First-principles data

Q: What does r2SCAN give for La2Ni3Ga6 (space group P-62m)?
A: The states at the Fermi level is 0.52 per eV per atom.

Q: What does r²SCAN+rVV10 give for EuRe2O8 (space group P-3m1)?
A: The mean Bader basin volume (Eu) is 18.4 Å³, the mean Bader basin volume (Re) is 11.4 Å³ and the mean Bader basin volume (O) is 16.7 Å³.

Q: What does r2SCAN give for Mg2CrRh3 (space group Cmmm)?
A: The mean Bader charge (Mg) is 1.58 e, the mean Bader charge (Cr) is 0.93 e and the mean Bader charge (Rh) is -1.37 e.

Task: estimate the r2SCAN result for VMoB2 (space group Pmc21).
Answer: resistivity times mean free path along worst axis 11.5 ×10⁻¹⁶ Ω m²

Q: What does r2SCAN give for Mg10Zn3Ga3 (space group P-62m)?
A: The absorption of a small sphere in water (400 to 700 nm) is 7.2 μm²/μm³ and the absorption of a small sphere in water (700 to 1350 nm) is 1.9 μm²/μm³.

Task: estimate the r²SCAN+SOC result for Ni4Rh4Zn (space group I4/mmm).
Answer: magnetic anisotropy constant 2.61 MJ/m³, magnetic anisotropy energy 0.23 meV per magnetic atom, magnetic anisotropy field 9.1 T, magnetic hardness parameter 2.51, bound on the energy product 104 kJ/m³ and spin magnetisation 0.72 T

Q: What does r2SCAN give for CuAuSe3 (space group Pnma)?
A: The states at Fermi level with spin-orbit coupling is 0.31 per eV per atom.

Task: estimate the r2SCAN result for ordered ScMg0.75Zn0.25 (space group P4/mmm).
Answer: magnon bandwidth 212 meV

Q: What does r2SCAN give for B20 RuGe (space group P213)?
A: The gap slope with pressure is 2.7 meV/GPa, the calculated gap slope with log volume is -0.50 eV, the calculated least direct gap slope with log volume is -1.02 eV and the hydrostatic bulk modulus is 186 GPa.

Q: What does r²SCAN+U+rVV10 shifted to the HSE06 gap give for Mn5SnBr12 (space group C2/m)?
A: The onset of direct absorption at 1 per μm is 3.90 eV, the calculated onset above band gap is 0.43 eV, the onset of direct absorption at 10 per μm is 4.41 eV, the direct absorption at 589 nm is 0.00 per μm and the efficiency of an ideal solar cell 0.5 μm thick by direct absorption is 0.2 %.

Task: estimate the r²SCAN+U result for NiSc2TiO6 (space group R3).
Answer: mean electron mass 6.20 m_e

Q: What does r²SCAN+rVV10 give for CsKPH (space group P3m1)?
A: The electron density of states mass is 0.35 m_e, the effective density of conduction states at 300 K is 5.3e+18 per cm³, the distance to the next conduction band is 1.30 eV, the hole mass is 2.1 m_e, the hole density of states mass is 3.5 m_e and the effective density of valence states at 300 K is 1.6e+20 per cm³.